We ran HSE06 on D022 VAl<sub>3</sub> (I4/mmm) (+4.5% [100]/[001] shear strain) (remark: without LO-TO splitting) and found that its highest Γ-point phonon frequency is 402 cm⁻¹.
We ran PET-OMat-S+D3(BJ) (machine-learned potential) on rhombohedral ordered Cd<sub>0.75</sub>Zn<sub>0.25</sub>Se (R3m) (under 1 GPa) (remark: without LO-TO splitting) and found that its highest Γ-point phonon frequency is 227 cm⁻¹.